gaseous ScH3, name: scandium trihydride by ωB97X-D3(BJ) -> Hirshfeld charge on the Sc atom 0.71 e, Hirshfeld charge on each H atom -0.24 e